r2SCAN predicts that the (100) facet of cubic double perovskite GaSr₂SbO₆ (Sr₂O₂ termination above GaSbO₄, from the bulk band edges) has an ionization energy of 4.32 eV.

HSE06 predicts that the (100) surface of CsC2O2 in C2/m (ending in Cs over 2 O, from the bulk band edges) has an ionization energy of 4.60 eV.

r2SCAN gives the (001) facet of CuRbCl₃ in C2/c, no. 15 (Cl termination above Cu, from the bulk band edges) an ionization energy of 7.54 eV.

HSE06 predicts that the (110) facet of K₂Be(SeO₄)₂·2H₂O in P2₁/c, no. 14 (OH (out of O₃H₃) termination above H (out of SeH), O (out of O₂H), OH (out of O₂H), Se (out of SeH), O₂H₂ (out of O₃H₃) and 2 O, from the bulk band edges) has an ionization energy of 8.51 eV.

HSE06 predicts that the (111) facet of Mg₂Ge₃O₈ in C2/m, no. 12 (O termination above GeO, from the bulk band edges) has an ionization energy of 8.82 eV.

r2SCAN+rVV10 predicts that the (132) surface of MgCd2Se3 in Imm2 (ending in MgCd2Se3 over MgCd2Se3, from the bulk band edges) has an ionization energy of 6.20 eV.

HSE06 gives the (130) facet of Bi₂ZnBa₂ in Ibam, no. 72 (Ba termination above Bi and BaBi, from the bulk band edges) an ionization energy of 2.79 eV.

HSE06 gives the (001) surface of Cu2MgSiTe3S in Cm (ending in half a plane of Cu over Te, from the bulk band edges) an ionization energy of 5.14 eV.

HSE06 predicts that the (100) facet of antiferroelectric KCN (KCN termination above KCN, from the bulk band edges) has an ionization energy of 7.14 eV.

HSE06 predicts that the (101) facet of CuSr₂O₃ in Immm, no. 71 (Sr termination above O, from the bulk band edges) (remark: The ionisation energy lies outside the usual range, so it may be wrong) has an ionization energy of 2.63 eV.

r2SCAN gives the (010) facet of YbSr₂SbO₆ in P2₁/c, no. 14 (O termination above O and SrO, from the bulk band edges) an ionization energy of 5.96 eV.

HSE06 gives the (100) surface of Pb7SnTe8 in Fm-3m (ending in Pb3SnTe4 over Pb4Te4, from the bulk band edges) an ionization energy of 4.37 eV.

HSE06 predicts that the (010) facet of Mg₃Rb₄H₁₀ in Cmce, no. 64 (RbH termination above Mg, from the bulk band edges) has an ionization energy of 4.10 eV.

r2SCAN predicts that the (0001) facet of takedaite (Ca₃B₂O₆) (BO₃ termination above 3 Ca, from the bulk band edges) has an ionization energy of 5.70 eV.

r2SCAN gives the (10-10) surface of BiB2O4F in P32 (ending in O over BiF (out of BiF2) and B, from the bulk band edges) an ionization energy of 7.71 eV.

HSE06 gives the (0001) surface of ilmenite-type TiSnO3 in R-3 (ending in Sn over 3 O, from the bulk band edges) an ionization energy of 4.81 eV.

r2SCAN+rVV10 gives the (312̄) facet of SbS₂ in C2/m, no. 12 (S termination above S, S and SbS, from the bulk band edges) an ionization energy of 5.23 eV.

r2SCAN gives the (110) surface of Ca2HfO4 in Pbam (ending in Ca over O, from the bulk band edges) an ionization energy of 4.41 eV.

HSE06 predicts that the (203̄) facet of PtSi₃P₂ in P1, no. 1 (PtSi₂P termination above SiP, from the bulk band edges) has an ionization energy of 5.31 eV.

r2SCAN predicts that the (100) facet of Y₄C₃ in I4̄3d, no. 220 (half a plane of C termination above 2 Y, from the bulk band edges) has an ionization energy of 3.20 eV.

HSE06 gives the (010) facet of BiLuO₃ in Pnma, no. 62 (half a plane of BiO termination above O, from the bulk band edges) an ionization energy of 5.32 eV.

HSE06 gives the (001) facet of Co₂Na₇RbO₆ in C2/m, no. 12 (half a plane of Rb termination above NaO, from the bulk band edges) an ionization energy of 2.80 eV.

HSE06 gives the (101) facet of CrLaSe₃ in Pnma, no. 62 (Se termination above La, from the bulk band edges) an ionization energy of 5.26 eV.

r2SCAN predicts that the (112) facet of HgCuAgSiS₄ in I4̄, no. 82 (S termination above 2 S, from the bulk band edges) has an ionization energy of 5.71 eV.

r2SCAN predicts that the (102) facet of GaInCu₂Se₄ in I4̄, no. 82 (half a plane of Se termination above Cu₂InGaSe₂, from the bulk band edges) has an ionization energy of 4.95 eV.

r2SCAN+U gives the (110) facet of AlFeF₅ in Immm, no. 71 (half a plane of F termination above F and FeAlF₂, from the bulk band edges) an ionization energy of 6.60 eV.

r2SCAN+U gives the (211) facet of quadruple perovskite Fe₄Cu₃ErO₁₂ (ErFeO₂ (out of ErCuFe₂O₂) termination above O and O, from the bulk band edges) (remark: 4f levels left out) an ionization energy of 6.08 eV.

HSE06 gives the (10-10) surface of La3AuSiS7 in P63 (ending in S over S and La, from the bulk band edges) an ionization energy of 6.09 eV.

r2SCAN+rVV10 gives the (100) facet of C₁₆H₁₂CdCl₂N₄O₂ in C2/c, no. 15 (H termination above H and C, from the bulk band edges) an ionization energy of 6.03 eV.

HSE06 predicts that the (001) facet of In₂ZnSeS₃ in P2/m, no. 10 (Se termination above S, from the bulk band edges) has an ionization energy of 6.90 eV.

HSE06 predicts that the (10-11) surface of V2Fe3Ge2 in R3m (ending in Ge over Fe, V, Fe, Ge and Fe, from the bulk band edges) has an ionization energy of 4.94 eV.

HSE06 gives the (001) surface of Bi2OSe2 in P4/nmm (ending in Se over Bi, from the bulk band edges) an ionization energy of 5.65 eV.